First-principles data

Formula & Space group & Case & Functional & Remark & Result \\
\hline
NaCl-type GaTe & - & +4.5% [001]/[110] shear strain & DFT (LDA) & - & electronic DOS in a window of about ±0.2 eV centered on the Fermi energy 0.420 states/eV per atom; avg. Fermi velocity v$_F$ 10.87 10⁵ m/s \\
tetragonal VMo$_3$ & P4/mmm & - & DFT-r2SCAN & - & electronic DOS in a window of about ±0.2 eV centered on the Fermi energy 0.465 states/eV per atom; avg. Fermi velocity v$_F$ 7.079 10⁵ m/s; direction-averaged Drude plasma frequency 7.290 eV; ħω_p,ab 7.305 eV; c-axis Drude plasma frequency 7.259 eV; orientationally averaged ρλ figure of merit 8.114 10⁻¹⁶ Ω m² \\
tetragonal Co$_3$TlAl$_2$ & P4/mmm & - & HSE12 & - & electronic DOS in a window of about ±0.2 eV centered on the Fermi energy 0.196 states/eV per atom; Hill shear modulus 94.16 GPa; E$_{Hill}$ 239.0 GPa; elastic stiffness c11 333.8 GPa; elastic stiffness c12 88.74 GPa; elastic stiffness c13 108.1 GPa \\
trigonal Pt$_3$Au$_2$Cu & P$\bar{3}$m1 & - & DFT-r2SCAN & - & electronic DOS in a window of about ±0.2 eV centered on the Fermi energy 0.495 states/eV per atom \\
HfAu5Al4 & P4/mmm & - & optB88-vdW & - & electronic DOS in a window of about ±0.2 eV centered on the Fermi energy 0.418 states/eV per atom \\
CdRuPdIn & F-43m & on the lattice of MgRuPdIn & WC & - & electronic DOS in a window of about ±0.2 eV centered on the Fermi energy 0.440 states/eV per atom; avg. Fermi velocity v$_F$ 4.994 10⁵ m/s \\
Sc4As3S & Cmmm & +2% biaxial strain in the (001) plane, other dimensions held & r2SCAN+SOC & - & electronic DOS in a window of about ±0.2 eV centered on the Fermi energy 0.247 states/eV per atom; energy relative to the unstrained structure 10.92 meV atom⁻¹; half-trace of the in-plane stress tensor (compression negative) 4.196 GPa \\
tetragonal NaAuZn$_2$Sn & I4mm & - & DFT-PBEsol & - & electronic DOS in a window of about ±0.2 eV centered on the Fermi energy 0.423 states/eV per atom; elastic stiffness c11 28.55 GPa; elastic stiffness c12 60.55 GPa; elastic stiffness c13 60.70 GPa; elastic stiffness c33 112.3 GPa; elastic stiffness c44 15.14 GPa \\
trigonal TaCrC & P3m1 & under biaxial strain of +1.5% in the (11$\bar{2}$0) plane & r2SCAN+SOC & - & electronic DOS in a window of about ±0.2 eV centered on the Fermi energy 0.448 states/eV per atom; avg. Fermi velocity v$_F$ 3.906 10⁵ m/s \\
hexagonal Ti$_6$InGa & P$\bar{6}$m2 & fixed Ti$_6$InBi cell & r2SCAN+SOC & - & electronic DOS in a window of about ±0.2 eV centered on the Fermi energy 0.861 states/eV per atom \\
Au2SnSb & R-3m & -1.5% biaxial strain in the (11-20) plane & DFT-r2SCAN & - & electronic DOS in a window of about ±0.2 eV centered on the Fermi energy 0.445 states/eV per atom; avg. Fermi velocity v$_F$ 10.59 10⁵ m/s; energy relative to the unstrained structure 3.367 meV atom⁻¹; half-trace of the in-plane stress tensor (compression negative) -1.588 GPa \\
tetragonal Au$_4$SnSb & P4mm & - & DFT-HSE06 & doubtful: it relaxed to a cell whose proportions differ from the given one's by over 8% & electronic DOS in a window of about ±0.2 eV centered on the Fermi energy 0.254 states/eV per atom \\